r2SCAN+rVV10 gives monoclinic La₄SbAsSe₂ in P2/m, monoclinic a states at the Fermi level per eV per atom of its element (La 5d) of 0.59, a states at the Fermi level per eV per atom of its element (La 4f) of 0.11, a states at the Fermi level per eV per atom of its element (Sb 5s) of 0.001, a states at the Fermi level per eV per atom of its element (Sb 5p) of 0.092, a states at the Fermi level per eV per atom of its element (As 4s) of 0.002 and a states at the Fermi level per eV per atom of its element (As 4p) of 0.068.
r2SCAN meta-GGA gives tetragonal TaPt₉In₂ in P4/mmm, tetragonal a states at the Fermi level per eV per atom of its element (Ta 5d) of 0.089, a states at the Fermi level per eV per atom of its element (Pt 5d) of 0.45, a states at the Fermi level per eV per atom of its element (In 5s) of 0.032 and a states at the Fermi level per eV per atom of its element (In 5p) of 0.078.
r2SCAN meta-GGA predicts that Hf5Ge3B in P63/mcm has a states at the Fermi level per eV per atom of its element (Hf 5d) of 0.76, a states at the Fermi level per eV per atom of its element (Ge 4s) of 0.005, a states at the Fermi level per eV per atom of its element (Ge 4p) of 0.13 and a states at the Fermi level per eV per atom of its element (B 2p) of 0.28.
r2SCAN meta-GGA predicts that orthorhombic SrCuSn₂ in Cmcm, orthorhombic has a states at the Fermi level per eV per atom of its element (Sr 4d) of 0.32, a states at the Fermi level per eV per atom of its element (Cu 3d) of 0.11, a states at the Fermi level per eV per atom of its element (Sn 5s) of 0.048 and a states at the Fermi level per eV per atom of its element (Sn 5p) of 0.36.